First-principles data

According to anisotropic Eliashberg theory in r2SCAN, TaW [Fd-3m] has an anisotropic Eliashberg Tc (r2SCAN) of 0.3 K.
At the anisotropic Eliashberg theory in r2SCAN level, Sc₅O₇ [C2/m, no. 12] shows an anisotropic Eliashberg Tc (r2SCAN) of 0.0 K.
According to anisotropic Eliashberg theory in r2SCAN, LaRhPdGe₂ [P4/nmm, no. 129] has an anisotropic Eliashberg Tc (r2SCAN) of 3.8 K.
According to anisotropic Eliashberg theory in r2SCAN, SmPdGe [Pnma, no. 62] has an anisotropic Eliashberg Tc (r2SCAN) of 3.0 K.
At the anisotropic Eliashberg theory in r2SCAN level, Nb3Te2 [I4/mmm] shows an anisotropic Eliashberg Tc (r2SCAN) of 1.6 K.
According to anisotropic Eliashberg theory in r2SCAN, Sc₂MgO [P6₃/mmc, no. 194] has an anisotropic Eliashberg Tc (r2SCAN) of 0.2 K.
According to anisotropic Eliashberg theory in r2SCAN, Ru3AlSi2 [Pmma] has an anisotropic Eliashberg Tc (r2SCAN) of 0.0 K.
According to anisotropic Eliashberg theory in r2SCAN, Y₃As₂Te [P3̄m1, no. 164] has an anisotropic Eliashberg Tc (r2SCAN) of 0.0 K.